Computed values

At the HSE06 ΔSCF on r2SCAN+rVV10 geometries level, a C atom (in C7H12HfNO; bonded to 3 H and N; one of 2 alike) of the adsorbed product of the step O-Hf(C5H5)(NMe2)2* + H2O → O-Hf(C5H5)(NMe2)(OH)* + HNMe2 (earlier: HfCp(NMe2)3 binds at O-H and loses NMe2 as HNMe2) on hydroxylated m-ZrO₂(1̄11) slab with 4.5 bridge-bonded OH per nm² of surface (surface concentration Γ = 0.75 nm⁻²) (remark: not checked against measurements; the product may have lower forms) shows a core-level C 1s binding-energy shift (relative to C bonded to 3 H and N in gaseous HfCp(NMe2)3) of -0.52 eV.
According to rev-vdW-DF2//r2SCAN+rVV10, the reaction Ru(tmm)(CO)3 → Ru(tmm)(CO)2* + CO* (Ru(tmm)(CO)3 = tricarbonyl(trimethylenemethane)ruthenium) on bare W(110) (1.13 nm² cell) (remark: not checked against measurements) has a reaction energy (from the separated reactants to the adsorbed products, with the surface annealed) of -5.49 eV.
At the DFT (r2SCAN) level, an O atom (neighbours Ga at 1.83 Å (which has 3 O), Zn at 1.95 Å (4 O), Zn at 2.01 Å (4 O); 3.25 Å from the defect) at an O vacancy (charge +1; the missing O was bonded to 1 Ga and 3 Zn; nearest metals Ga at 1.7 Å, Zn at 1.8 Å, Zn at 2.6 Å, Zn at 2.6 Å and Zn at 3.5 Å) in gallium zinc oxide (amorphous, 1 Ga per 2 Zn) (remark: a learned potential made the glass; this form is never the stable one in HSE06) shows a net s spin on the atom (in its PAW sphere) of 0.005 electrons and a net p spin on the atom (in its PAW sphere) of 0.062 electrons.
At the r2SCAN+rVV10 level, HF adsorbed on bare α-quartz SiO₂(0001) with siloxane-bridge termination (coverage 0.70 × 10¹⁴ cm⁻², molecular state) shows a net Bader charge on the adsorbate of -0.02 e and a vacuum level shift on adsorption of 0.43 eV.
At the r2SCAN-D4//ωB97X-D3(BJ) level, H⁺ fragment ion production via e⁻ + AlHF₂ → AlF₂ + H⁺ + 2e⁻ in the gas phase (remark: not checked against measurements) shows a thermochemical threshold energy at 0 K of 17.07 eV.
At the RPBE//rev-vdW-DF2 level, Ru(dmbd) adsorbed on Ru(10-11) (dmbd: 2,3-dimethylbutadiene) (remark: the same calculation in rev-vdW-DF2 missed its lab check) shows a formation energy (against Ru(s), CH4(g) and H2(g)) of 6.30 eV.
According to HSE06-D3(BJ)//r2SCAN+rVV10, the reaction O-[C6H11]* + Ru(EtCp)2 → O-Ru(EtCp)* + [C6H11]EtCp (Ru(EtCp)2 = bis(ethylcyclopentadienyl)ruthenium) at a full inhibitor layer of 3-hexyne (bound by hexyne + H* → C6H11*; 2.7 per nm²), less one molecule per cell, on amorphous TiO₂ with 4.1×10¹⁴ OH/cm² (1.46 nm² supercell) (remark: not checked against measurements; one patch of a glass that a learned potential made) has a reaction energy (from the separated reactants to the adsorbed products) of 0.57 eV and a reaction energy (from the separated reactants to the separated products) of 1.96 eV.
At the ωB97X-D3(BJ) level, the initial complex of RhCl(CO)₂ with Al(C₂H₅)₃ on the gas-phase ligand-exchange pathway to Rh(C₂H₅)(CO)₂ + Al(C₂H₅)₂Cl (spin singlet) shows a Al-Cl distance (bond that the reaction forms) of 3.40 Å and a Al-Cl Mayer bond order (bond that the reaction forms) of 0.00.
According to r2SCAN+rVV10, a polar o-phase (Pca21) Hf₀.₅Zr₀.₅O₂ (001) layer between two grounded W (001) contacts (film: 8 cation layers, ordered alloy, single domain, electrodes: BCC W strained to film, interfaces: abrupt, polarization reference: cubic fluorite) (remark: this method missed its lab check; the electrode is strained by up to 5.2%; includes any change in the interface's bonding) has a change in the electron barrier on polarization switching (pointing away from the electrode minus toward it) of -0.20 eV, a change in the electron barrier on polarization switching (pointing away from the electrode minus toward it, scaled to a thick film) of -0.19 eV and an effective screening length of -0.015 Å.
At the rev-vdW-DF2 on r2SCAN+rVV10 geometries level, lone Nb atom on a substrate-free pristine 1T-SnS₂ single layer (remark: not checked against measurements; may not be converged; assumes that the spin changes freely) shows a barrier to pass through the sheet from its deepest site of 3.62 eV.
According to transition-state theory on rev-vdW-DF2//r2SCAN+rVV10, (dimethylamino)trimethylsilane adsorbed on amorphous HfO₂ with 6.7×10¹⁴ OH/cm² (1.19 nm² supercell) (remark: not checked against measurements; one patch of a glass that a learned potential made) has a Arrhenius activation energy of molecular desorption (250 °C) of 0.75 eV, a log10 of the rate constant of molecular desorption in s⁻¹ (150 °C) of 10.4 and a log10 of the rate constant of molecular desorption in s⁻¹ (250 °C) of 12.1.
According to HISS, oxygen vacancy (V_O) in amorphous indium gallium zinc oxide with In:Ga:Zn = 4:1:1 (structure 6, 174 atoms per cell) (remark: a learned potential made the glass; not checked against measurements) has a transition level below conduction band (+2/0, between each charge's most stable site) of -0.25 eV.
At the harmonic transition-state theory on r2SCAN+rVV10//rev-vdW-DF2 level, the surface reaction between Al(CH₃)₃Cl* and Rh(PF₃)₂* giving Rh(CH₃)(PF₃)₂* and Al(CH₃)₂Cl* on rhodium (211) (remark: the same calculation in rev-vdW-DF2 missed its lab check on barriers; only an estimate, as no saddle converged; the slab's lower magnetic state isn't used) shows a log10 of the backward rate constant in s⁻¹ (300 °C, per site at unit coverages) of -5.3.
According to DFT (r2SCAN), beta1-PdZn (remark: not checked against measurements) has a squared Drude plasma energy (along a) of 40.7 eV² and a squared Drude plasma energy (along c) of 84.2 eV².
According to scalar-relativistic CCSD(T), the isolated neutral C–Fe diatomic system (lowest-energy electronic solution found, head-on encounter, energy as E_CM) (remark: not checked against measurements) has a distance of closest approach (at 1000 eV) of 0.3349 Å and a distance of closest approach (at 3000 eV) of 0.2075 Å.
According to r2SCAN+rVV10, MoCl5 adsorbed on a full inhibitor layer of aniline (bound by aniline → aniline*; 1.8 per nm²) on bare platinum(111) (1.67 nm² supercell) (remark: not checked against measurements) has a molecular adsorption energy (negative if bound) of -2.45 eV.
According to transition-state theory on r2SCAN-D4//PBE0-D3(BJ), the gas-phase reaction WCl6 + HF → WFCl5 + HCl (remark: not checked against measurements; the barrier from the reactants' complex may be much higher) has a log10 of the rate per molecule in s⁻¹ under 100 Pa of the co-reactant (200 °C) of -5.3, a log10 of the rate per molecule in s⁻¹ under 100 Pa of the co-reactant (300 °C) of -3.7 and a log10 of the rate per molecule in s⁻¹ under 100 Pa of the co-reactant (400 °C) of -2.6.
According to hybrid DFT (HSE06), an In atom occupying a Li lattice site (In_{Li}) in ferroelectric LiTaO₃ (remark: this charge state isn't settled) has a distance from the In atom to its nearest neighbour, O (charge +2) of 2.08 Å, a displacement of the In atom from the lattice site (charge +2) of 0.05 Å, a distance from the In atom to its nearest neighbour, O (charge 0) of 2.32 Å and a displacement of the In atom from the lattice site (charge 0) of 0.46 Å.
At the r2SCAN+rVV10 level, SiMe3(OH) adsorbed on a free monolayer of MoS2 (coverage 0.72 per nm², intact) shows a deformation energy of the surface of 0.00 eV, a deformation energy of the adsorbate of 0.00 eV, an interaction energy of the deformed adsorbate and surface of -0.37 eV and a nonlocal dispersion term of the adsorption energy of -0.28 eV.
At the DFT (r2SCAN) level, boron at the Σ5 (310)[001] symmetric tilt grain boundary in bcc molybdenum (areal solute density 1/0.78 nm⁻²) (remark: this method missed its lab check) shows a segregation energy from an interstitial site in bulk Mo (negative if bound) (most stable site) of -3.37 eV.
According to ωB97X-D3(BJ), gaseous BBr⁺ (doublet, cation of: boron monobromide) has a Hirshfeld charge on the B atom of 0.56 e, a Hirshfeld charge on the Br atom of 0.44 e, a Hirshfeld spin population on the B atom of 0.92 and a Hirshfeld spin population on the Br atom of 0.08.
At the rev-vdW-DF2 level, an adsorbed B atom on the Al(111) surface (2.0 × 10¹⁴ B atoms/cm², lowest-energy position) (remark: a whole plane shifted sideways, so it may depend on the slab's size) shows a vibrational frequency of B in the fixed host (lowest of three modes) of 313 cm⁻¹, a vibrational frequency of B in the fixed host (middle of three modes) of 611 cm⁻¹ and a vibrational frequency of B in the fixed host (highest of three modes) of 690 cm⁻¹.
At the transition-state theory on ωB97M-V//r2SCAN+rVV10 level, the reaction [C2H2N3]* + HfCl4 → Cl* + [C2H2N3]HfCl3 at a full inhibitor layer of 1,2,4-triazole (bound by triazole + NH2* → C2H2N3* + NH3; 3.4 per nm²) on amorphous Si₃N₄ film surface with NH₂ and NH site densities of 4.3 and 4.3 nm⁻², respectively (lateral cell area 1.16 nm², under 10 Pa of gas) (remark: not checked against measurements; its edge-sharing tetrahedra may be unusually reactive; one patch of a glass that a learned potential made; the slab has a lower form; with estimated vibrations) shows a log10 of the net rate per site in s⁻¹, ignoring competing reactions (150 °C) of -15.5, a log10 of the net rate per site in s⁻¹, ignoring competing reactions (250 °C) of -10.1 and a log10 of the net rate per site in s⁻¹, ignoring competing reactions (350 °C) of -6.5.
At the DFT (r2SCAN) level, the asymmetric 40.5° grain boundary (5 -14 3)/(-5 -13 6) (Σ23) in CsCl-type OsAl (remark: a lower structure may exist) shows a radius of the largest interstitial hole, to the nearest nucleus of 2.11 Å.